First-principles data

Cd3 Na14 O20 Sb4 in No. 2, element: Na by r²SCAN => binding energy of the most weakly bound Na atom 1.78 eV, deinsertion voltage for the most easily removed sodium atom 1.78 V, negative of the relaxation volume of the lowest-energy Na vacancy 13.0 Å^3, net magnetic moment of the cell with one Na atom removed relative to the pristine cell 1 μ_B, voltage for removal of the first Na atom 1.78 V
Ga2 Na3 O12 P3 in No. 230, element: Na by r²SCAN => binding energy of the most weakly bound Na atom 5.49 eV, deinsertion voltage for the most easily removed sodium atom 5.49 V, negative of the relaxation volume of the lowest-energy Na vacancy 0.7 Å^3, net magnetic moment of the cell with one Na atom removed relative to the pristine cell 1 μ_B, voltage for removal of the first Na atom 5.49 V